Computed values

Within r2SCAN meta-GGA, an O atom (bonded to 1 In and 2 Ga; 3.40 Å from the defect) at interstitial H (charge +1; as a hydroxyl; nearest metals In at 2.3 Å, Ga at 2.4 Å, In at 2.5 Å, Ga at 2.6 Å and Ga at 2.9 Å) in amorphous InGaZnO4 (remark: not checked against measurements; a learned potential made the glass; without the cell's charged background, about 0.2 eV higher per unit of positive charge; with the core hole its sign may differ) is found to have an initial-state O 1s binding-energy shift (relative to its element's mean in the defect-free film) of 0.46 eV and an initial-state O 1s binding-energy shift (relative to the same atom without the defect) of 0.22 eV.